First-principles data

According to DFT-LDA, SnSeTe (P-3m1) (keeping the TiSeTe lattice) has a density of states within about 0.2 eV of the Fermi level of 0.461 states/eV per atom.